First-principles data

r²SCAN+rVV10 shifted to the HSE06 gap gives C₁₀H₉ClCuN₂O₅ (C2/m) a refractive index at 589 nm in a direction 9° from the a axis of 1.55, a RI at 589 nm (along b) of 1.86 and a refractive index at 589 nm approximately along c* of 1.99.